First-principles data

Crystal, Method, Remark, n-SBH [eV], p-SBH [eV]
orthorhombic ZrPtGe(001) on a SiC(110) (F-43m) substrate, r2SCAN+rVV10 with HSE06 band edges, this method failed a lab check: a barrier's change between two metals on one substrate, 0.63, 1.60
hexagonal MnAs(10-10) on an orthorhombic PtO2(010) substrate, r2SCAN+rVV10 with HSE06 band edges, this method failed a lab check: a barrier's change between two metals on one substrate, 0.93, 1.18